Calculated properties

Formula	Space group	Method	Result	experiment
Y2TeO6	P321, trigonal	DFT-r2SCAN	crystal density 5.42 g cm⁻³; energy relative to competing phases 12 meV/atom; cohesive energy 5.84 eV/atom	-
ScAl6BC6	R-3m, rhombohedral	DFT-r2SCAN	crystal density 3.00 g cm⁻³; energy relative to competing phases 6 meV/atom; cohesive energy 5.88 eV/atom	-
TiGa3	Pm-3m, cubic	DFT-r2SCAN	crystal density 6.92 g cm⁻³; cohesive energy 3.63 eV/atom; DOS at E_F 0.564 per eV per atom	-
Mg3Ge3V2O12	C2/m	r²SCAN+U	crystal density 4.66 g cm⁻³; energy relative to competing phases 20 meV/atom	-
TaNbS3	P6_322, hexagonal	DFT-r2SCAN	crystal density 6.65 g cm⁻³; energy relative to competing phases -16 meV/atom; cohesive energy 5.95 eV/atom	-
ThCoH2	P6_3/mmc, hexagonal	DFT-r2SCAN	crystal density 9.35 g cm⁻³; cohesive energy 4.06 eV/atom; DOS at E_F 0.351 per eV per atom	-
SrCr3O4	Pm-3n, cubic	DFT-r2SCAN	crystal density 5.15 g cm⁻³; cohesive energy 5.01 eV/atom	-
Pd2Si	I4/mmm	DFT-r2SCAN	crystal density 8.71 g cm⁻³; cohesive energy 4.91 eV/atom; DOS at E_F 0.357 per eV per atom	Pd2Si (hexagonal, large cell, P-62m): density 9.46 g/cm³